Computed values

When trigonal Ca3Rh2H12 (P-3m1) is calculated with r2SCAN, the electron effective mass m* is 0.81 m0.
We ran r2SCAN on orthorhombic lanthanum titanium oxynitride (I2_12_12_1) and found that its electron effective mass m* is 0.91 m0.
We ran r2SCAN+rVV10 on trigonal Ca2TeBr2 (P-3m1) and found that its electron effective mass m* is 0.56 m0.
We ran r2SCAN+rVV10 on rhombohedral PbAc2Br2 (R-3m) and found that its electron effective mass m* is 0.38 m0.
We ran r2SCAN+rVV10 on triclinic C9H6O8Pb2 (P-1) and found that its electron effective mass m* is 4.00 m0.
When monoclinic Rb2Cd3O4 (C2/c) is calculated with r2SCAN, the electron effective mass m* is 0.30 m0.
We ran r2SCAN+rVV10 on SeS (C2) and found that its electron effective mass m* is 0.86 m0.
We ran r2SCAN+rVV10 on rhombohedral Na2CdSnCl6 (R3) and found that its electron effective mass m* is 0.87 m0.
We ran r2SCAN on monoclinic BaGe2F6 (C2/c) and found that its electron effective mass m* is 2.30 m0.
When tetragonal Cs2VCl6 (I4/mmm) is calculated with r2SCAN+U+rVV10, the electron effective mass m* is 3.20 m0.
We ran r2SCAN+U on spinel cobalt chromite and found that its electron effective mass m* is 0.98 m0.
We ran r2SCAN+rVV10 on rhombohedral CsNpTeSe (R3m) and found that its electron effective mass m* is 0.58 m0.